Calculated properties

Q: What does r2SCAN+rVV10 give for the reaction Al-N + HF → Al-F + H-N of one molecule with one Al-N bond in glassy AlN (at one 2.09 Å bond picked for a low transition state, with the attacked Al bonded to 4 N, and the leaving N to 4 Al at angles of 107°, 107° and 130° to the bond, in the product) (remark: a learned potential made the glass; other bonds change too; the molecule falls apart with no barrier)?
A: The Bader atomic charge Q of the attacked aluminum centre is 2.40 e, the QTAIM charge of the leaving N atom is -2.00 e, the Bader charge on the F atom of the molecule is -0.93 e and the QTAIM charge of the transferred H atom is 0.36 e.

Q: What does r2SCAN+rVV10 give for the reaction Al-O + H2O → Al-OH + H-O of one molecule with one Al-O bond in glassy MgAl<sub>2</sub>O<sub>4</sub> (at one 1.75 Å bond picked for a low product, with the attacked Al bonded to 4 O, and the leaving O to 2 Al and 1 Mg at angles of 96° and 132° to the bond, in the product) (remark: a learned potential made the glass; other bonds change too; the molecule falls apart with no barrier; the attacked bond doesn't fully break)?
A: The Bader atomic charge Q of the attacked aluminum centre is 2.49 e, the QTAIM charge of the leaving O atom is -1.52 e, the Bader charge on the O atom of the molecule is -1.50 e and the QTAIM charge of the transferred H atom is 0.65 e.

Q: What does r2SCAN+rVV10 give for the reaction Al-N + H2O → Al-OH + H-N of one molecule with one Al-N bond in glassy Al<sub>3</sub>O<sub>3</sub>N (at one 1.89 Å bond picked as typical, with the attacked Al bonded to 2 O and 2 N, and the leaving N to 4 Al at angles of 95°, 105° and 127° to the bond, in the product) (remark: a learned potential made the glass; other bonds change too; the molecule falls apart with no barrier; the attacked bond doesn't fully break)?
A: The Bader atomic charge Q of the attacked aluminum centre is 2.47 e, the QTAIM charge of the leaving N atom is -2.00 e, the Bader charge on the O atom of the molecule is -1.51 e and the QTAIM charge of the transferred H atom is 0.39 e.

Q: What does r2SCAN+rVV10 give for the reaction Al-O + H2O → Al-OH + H-O of one molecule with one Al-O bond in glassy Zr<sub>2</sub>Al<sub>2</sub>O<sub>7</sub> (at one 1.81 Å bond picked for a low transition state, with the attacked Al bonded to 5 O, and the leaving O to 1 Al and 2 Zr at angles of 101° and 125° to the bond, with the molecule beside it, before it reacts) (remark: a learned potential made the glass; other bonds change too)?
A: The Bader atomic charge Q of the attacked aluminum centre is 2.52 e, the QTAIM charge of the leaving O atom is -1.40 e, the Bader charge on the O atom of the molecule is -1.44 e and the QTAIM charge of the transferred H atom is 0.69 e.

Task: estimate the r2SCAN+rVV10 result for the reaction Al-O + HCl → Al-Cl + H-O of one molecule with one Al-O bond in amorphous Al2O3 (at one 1.79 Å bond picked as typical, with the attacked Al bonded to 4 O, and the leaving O to 3 Al at angles of 125° and 134° to the bond, in the product) (remark: a learned potential made the glass; other bonds change too; the molecule falls apart with no barrier).
Answer: Bader atomic charge Q of the attacked aluminum centre 2.48 e, QTAIM charge of the leaving O atom -1.54 e, Bader charge on the Cl atom of the molecule -0.84 e and QTAIM charge of the transferred H atom 0.65 e

Task: estimate the r2SCAN+rVV10 result for the reaction Al-O + HF → Al-F + H-O of one molecule with one Al-O bond in glassy Al<sub>2</sub>SiO<sub>5</sub> (at one 1.8 Å bond picked as typical, with the attacked Al bonded to 4 O, and the leaving O to 1 Si and 2 Al at angles of 92° and 138° to the bond, with the molecule beside it, before it reacts) (remark: a learned potential made the glass; other bonds change too).
Answer: Bader atomic charge Q of the attacked aluminum centre 2.50 e, QTAIM charge of the leaving O atom -1.66 e, Bader charge on the F atom of the molecule -0.83 e and QTAIM charge of the transferred H atom 0.72 e